| Formula | Space group | Case | Theory | Remark | Substitution energy [eV] |
|---|---|---|---|---|---|
| BaZrAs2O8 | C2/m | Sr substituting for Ba, 1 in 4 | SevenNet-l3i5 (machine-learned potential) | - | 0.27 |
| K2NiF4-type Ca2SiO4 | I4/mmm | Mo substituting for Si, 1 in 5 | HSE06 | doubtful: it includes the strain energy of another functional's geometry | 3.71 |
| Sr2Pd3AlSi4 | C222 | platinum at the palladium position (5-fold site), on 1 of 9 sublattice sites | HSE06 | - | -0.70 |
| Sc4AlN5 | I4/m | Sn substituting for Sc, 1 in 12 | LDA | doubtful: it includes the strain energy of another functional's geometry | 5.26 |
| Mg2HfIn | P4/mmm | gallium at the indium position, on 1 of 8 sublattice sites | SevenNet-0 (machine-learned potential) | - | -0.29 |
| orthorhombic silicon(IV) sulfide | Ibam | tungsten at the silicon position, on 1 of 16 sublattice sites | LDA | doubtful: it includes the strain energy of another functional's geometry | 2.59 |
| YZrBi | I4/mmm | tin at the bismuth position, on 1 of 10 sublattice sites | PBEsol | - | -0.09 |
| Al6AsSb5 | Cm | tellurium at the antimony position (site 4 of 5), on 1 of 30 sublattice sites | optPBE-vdW | doubtful: it includes the strain energy of another functional's geometry | 0.35 |
| La2ScZn3Ga4 | C222 | tin at the zinc position (4-fold site), on 1 of 9 sublattice sites | PBEsol | - | -0.61 |
| monoclinic indium digermanate | - | silver at the indium position, on 1 of 6 sublattice sites | r2SCAN | - | 5.84 |
| C15 NbCr2 | - | germanium at the chromium position, on 1 of 16 sublattice sites | r2SCAN+rVV10 | doubtful: it includes the strain energy of another functional's geometry | -1.47 |
| D019 Ti3In | P6_3/mmc | tin at the titanium position, on 1 of 18 sublattice sites | r2SCAN+SOC | - | 0.03 |
| NbVC | P3m1 | sulfur at the carbon position (next to 6 V), on 1 of 12 sublattice sites | r2SCAN+SOC | - | 0.16 |
| U2Co2In | P4/mbm | yttrium at the uranium position, on 1 of 12 sublattice sites | r2SCAN | - | -1.20 |
| Zr3Pd2Zn | P4mm | indium at the palladium position (13-fold site), on 1 of 8 sublattice sites | MACE-MPA-0 (machine-learned potential) | - | 1.41 |
| Ba3RhC3N3 | P6_3/m | boron at the carbon position, on 1 of 12 sublattice sites | PBEsol | doubtful | -0.26 |
| ScBi2SbTe6 | Pm | As substituting for Te (site 1 of 6), 1 in 24 | HSE06+D3(BJ) | doubtful | 1.01 |
| In6NPAs4 | C2 | cadmium at the indium position (site 3 of 3), on 1 of 24 sublattice sites | HSE06 | doubtful: it includes the strain energy of another functional's geometry | 1.13 |
| GaAl3P2As2 | P-4m2 | tin at the aluminum position (next to 4 As), on 1 of 12 sublattice sites | r2SCAN | - | 2.14 |
| Si | Ia-3 | V substituting for Si, 1 in 64 | rMS-RPBEl | doubtful: it includes the strain energy of another functional's geometry | 1.50 |
| MgLaZnIn2 | I-4m2 | silver at the indium position, on 1 of 10 sublattice sites | PBEsol | - | 0.31 |
| rhombohedral lanthanum aluminum oxide | R-3c | hydrogen at the oxygen position, on 1 of 24 sublattice sites | PBEsol | - | 6.15 |
| Sc3SnN2 | P63/mmc | C substituting for N, 1 in 12 | SevenNet-l3i5 (machine-learned potential) | - | 2.51 |
| ZrWMo2S8 | P3m1 | La substituting for Zr, 1 in 4 | PET-OMat-S (machine-learned potential) | doubtful: it includes the strain energy of another functional's geometry | 1.98 |